DFT results

LDA on r2SCAN+rVV10 geometries gives the short-circuited V/PbTiO3/V heterostructure (tetragonal P4mm film, all layers (001)-oriented) (16 cation planes thick, ending in TiO2 below and PbO above, bcc V strained to fit the film, abrupt single-domain model) (remark: not checked against measurements; the electrode is strained by up to 7.9%; carriers spilled into the film in r2SCAN+rVV10, so barriers and fields reflect a pinned band edge, not the interface; sensitive to the k-mesh; such voltages were far off in lab checks, mostly with the wrong sign) a V_built-in (top-electrode minus bottom-electrode electron barrier, zero electric displacement) of 0.20 V. LDA on r2SCAN+rVV10 geometries gives a shorted MIM capacitor with a wurtzite Al0.67Sc0.33N(0001) dielectric and Al(111) electrodes (8 cation planes thick, ordered alloy with zigzag chains of the rarer cation, fcc Al strained to fit the film, abrupt single-domain model, with 1/3 N removed for each outermost cation at its top interface) (remark: not checked against measurements; an electrode reconstructed; a band edge may be pinned at the Fermi level; such voltages were far off in lab checks, mostly with the wrong sign) a V_built-in (top-electrode minus bottom-electrode electron barrier, zero electric displacement) of -0.31 V. LDA on r2SCAN+rVV10 geometries predicts that a shorted capacitor of polar (Pca21) Hf0.5Zr0.5O2 (001) between W(110) electrodes (8 cation planes thick, ordered alloy, bcc W strained to fit the film, abrupt single-domain model, polarization counted from cubic fluorite, with 1/2 H added for each outermost cation at its top interface) (remark: not checked against measurements; such voltages were far off in lab checks, mostly with the wrong sign) has a V_built-in (top-electrode minus bottom-electrode electron barrier, zero electric displacement) of 0.04 V. PBEsol on r2SCAN+rVV10 geometries gives the short-circuited Pt/PbTiO3/Pt heterostructure (tetragonal P4mm film, all layers (001)-oriented) (17 cation planes thick, ending in TiO2, fcc Pt strained to fit the film, abrupt single-domain model, with Sn in place of all the outermost cations at its top interface) (remark: not checked against measurements; carriers spilled into the film in r2SCAN+rVV10, so barriers and fields reflect a pinned band edge, not the interface; such voltages were far off in lab checks, mostly with the wrong sign) a V_built-in (top-electrode minus bottom-electrode electron barrier, zero electric displacement) of 0.68 V. RPBE on r2SCAN+rVV10 geometries gives a short-circuited Mo(110)/Hf0.5Zr0.5O2(001)/Mo(110) capacitor with a polar Pca2_1 film (8 cation planes thick, ordered alloy, bcc Mo strained to fit the film, abrupt single-domain model, polarization counted from cubic fluorite, with Al in place of all the outermost cations and 1/2 O removed for each outermost cation at its top interface) (remark: not checked against measurements; such voltages were far off in lab checks, mostly with the wrong sign) a V_built-in (top-electrode minus bottom-electrode electron barrier, zero electric displacement) of 0.42 V. LDA on r2SCAN+rVV10 geometries gives a shorted MIM capacitor with a wurtzite Al0.67Sc0.33N(0001) dielectric and Pt(111) electrodes (8 cation planes thick, ordered alloy with zigzag chains of the rarer cation, fcc Pt strained to fit the film, abrupt single-domain model, with 1/3 N removed for each outermost cation at its top interface) (remark: not checked against measurements; a band edge may be pinned at the Fermi level; such voltages were far off in lab checks, mostly with the wrong sign) a V_built-in (top-electrode minus bottom-electrode electron barrier, zero electric displacement) of -0.92 V. RPBE on r2SCAN+rVV10 geometries predicts that an orthorhombic (Pca2_1) Hf0.5Zr0.5O2(001) ferroelectric capacitor with Ti-terminated TiN(111) electrodes at zero bias (8 cation planes thick, ordered alloy, rock-salt TiN strained to fit the film, abrupt single-domain model, polarization counted from cubic fluorite, with 1 O removed for each outermost cation at its top interface) (remark: not checked against measurements; a band edge is near the Fermi level in r2SCAN+rVV10, so carriers may spill into the film; such voltages were far off in lab checks, mostly with the wrong sign) has a V_built-in (top-electrode minus bottom-electrode electron barrier, zero electric displacement) of -0.04 V. RPBE on r2SCAN+rVV10 geometries gives a shorted capacitor of wurtzite Al0.67Sc0.33N (0001) on Ti-ended TiN(111) and under Al(111) (8 cation planes thick, ordered alloy with zigzag chains of the rarer cation, rock-salt TiN and fcc Al strained to fit the film, abrupt single-domain model) (remark: not checked against measurements; the bottom electrode is strained by up to 5.6%; an electrode reconstructed; such voltages were far off in lab checks, mostly with the wrong sign) a V_built-in (top-electrode minus bottom-electrode electron barrier, zero electric displacement) of -0.10 V. TASK on r2SCAN+rVV10 geometries predicts that a short-circuited Ru(0001)/Hf0.5Zr0.5O2(111)/Ru(0001) capacitor with a polar Pca2_1 film (6 cation planes thick, ordered alloy, hcp Ru strained to fit the film, abrupt single-domain model, polarization counted from cubic fluorite, with W in place of all the outermost cations and 1 O added for each outermost cation at its top interface) (remark: not checked against measurements; such voltages were far off in lab checks, mostly with the wrong sign) has a V_built-in (top-electrode minus bottom-electrode electron barrier, zero electric displacement) of -0.31 V. PBEsol on r2SCAN+rVV10 geometries predicts that a shorted capacitor of wurtzite Al0.67Sc0.33N (0001) on Pt(111) and under Al(111) (8 cation planes thick, ordered alloy with zigzag chains of the rarer cation, fcc Pt and fcc Al strained to fit the film, abrupt single-domain model) (remark: not checked against measurements; an electrode reconstructed; such voltages were far off in lab checks, mostly with the wrong sign) has a V_built-in (top-electrode minus bottom-electrode electron barrier, zero electric displacement) of -0.88 V. r2SCAN+rVV10 gives (0001)-oriented wurtzite Al0.67Sc0.33N between short-circuited titanium-terminated TiN(111) electrodes (8 cation planes thick, ordered alloy with zigzag chains of the rarer cation, rock-salt TiN strained to fit the film, abrupt single-domain model, with 1/3 N removed for each outermost cation at its top interface) (remark: not checked against measurements; the electrode is strained by up to 5.6%; such voltages were far off in lab checks, mostly with the wrong sign) a V_built-in (top-electrode minus bottom-electrode electron barrier, zero electric displacement) of -0.66 V. r2SCAN+rVV10 predicts that a shorted PbTiO3 FeCAP (P4mm phase, (001) orientation) with RuO2-terminated SrRuO3(001) on both sides (17 cation planes thick, ending in PbO, cubic perovskite SrRuO3 strained to fit the film, abrupt single-domain model, with Sr in place of all the outermost cations at its top interface) (remark: not checked against measurements; carriers spilled into the film in r2SCAN+rVV10, so barriers and fields reflect a pinned band edge, not the interface; sensitive to spin; a band edge is near the Fermi level in r2SCAN+rVV10, so carriers may spill into the film; such voltages were far off in lab checks, mostly with the wrong sign) has a V_built-in (top-electrode minus bottom-electrode electron barrier, zero electric displacement) of -0.01 V.